Simulation summary

initially bare Si0.5Ge0.5(100), with buckled dimers (p(2×2)), after adsorbing 4.9 Br per nm², reaction 1/2 Br2(g) → Br(surface), 1.23 nm² cell / (RPA+rSE)@PBEsol//r2SCAN+rVV10 (remark: r2SCAN+rVV10 missed its lab check on metals; one random arrangement of the alloy) / mean reaction energy (from zero up to this coverage) -2.15 eV
unsupported 8-cation-layer (101) slab cleaved from ferroelectric o-ZrO2 (Pca21), polar axis c, at +1.5% biaxial strain, bare / r2SCAN on r2SCAN+rVV10 geometries (remark: not checked against measurements) / energy of the equally strained crystal that it was cut from relative to the bulk monoclinic (P21/c) phase without strain 61.4 meV per cation
C_S adjacent to V_S in the same S plane, free-standing 2H-MoS2 single layer / HSE06 (remark: such sites, shapes and spins missed their lab check) / net spin moment (charge -1) 1 μB / distance from the C atom to its nearest neighbour, Mo (charge -1) 1.98 Å / Bader charge of the C atom (charge -1) -0.93 e / net spin moment (charge -2) 0.0 μB / distance from the C atom to its nearest neighbour, Mo (charge -2) 1.92 Å / Bader charge of the C atom (charge -2) -0.99 e
clean Ru(0001), reaction HfCp(NMe2)3 → C11H22HfN3* + H* (by C-H scission; HfCp(NMe2)3 = (cyclopentadienyl)tris(dimethylamido)hafnium) at a full inhibitor layer of 3-hexyne (bound by hexyne → C6H9* + ½ H2; 3.2 per nm²), 1.57 nm² cell, gas at 10 Pa / transition-state theory on rev-vdW-DF2//r2SCAN+rVV10 (remark: not checked against measurements; with estimated vibrations) / Arrhenius activation energy of the reaction from the adsorbed state (250 °C) 1.77 eV / log10 of the rate constant of the reaction from the adsorbed state in s⁻¹ (250 °C) -8.7 / log10 of the reaction probability per collision (250 °C) -21.9
gas-phase ion-pair formation e⁻ + RhCp(NCMe) → Rh(NCMe)⁺ (rearranged) + Cp⁻ + e⁻, NCMe: acetonitrile / PBE0-D3(BJ)//ωB97X-D3(BJ) (remark: not checked against measurements) / thermochemical threshold energy at 0 K 7.52 eV
β-trisilicon tetranitride, O interstitial / DD-RSH-CAM (remark: a lower state may be missing; this method missed its lab check) / transition level above valence band (0/-1) 3.12 eV / transition level below conduction band (0/-1) 3.76 eV / transition level above valence band (-1/-2) 3.47 eV / transition level below conduction band (-1/-2) 3.41 eV
a-GaZnO (Ga:Zn = 5:1), Ga atom (neighbours O at 1.83, 1.86 and 1.88 Å; H at 1.57 Å; nearest metal Zn at 2.96 Å; 1.57 Å from the defect) at an O vacancy holding two H (charge +2; as one H on metal and a hydroxyl; the missing O was bonded to 2 Ga and 2 Zn; nearest metals Ga at 1.8 Å, Zn at 2.2 Å, Ga at 2.3 Å, Zn at 2.5 Å and Ga at 3.2 Å) / r²SCAN (remark: not checked against measurements; a learned potential made the glass; without the cell's charged background, about 0.2 eV higher per unit of positive charge; with the core hole its sign may differ) / initial-state Ga 1s binding-energy shift (relative to its element's mean in the defect-free film) 0.19 eV / initial-state Ga 1s binding-energy shift (relative to the same atom without the defect) 0.00 eV
gas-phase dissociative ionization e⁻ + HfCp(NMe2)2 → Hf(NMe2)2 + Cp⁺ + 2 e⁻ / ωB97M-V//ωB97X-D3(BJ) (remark: not checked against measurements) / thermochemical threshold energy at 0 K 12.48 eV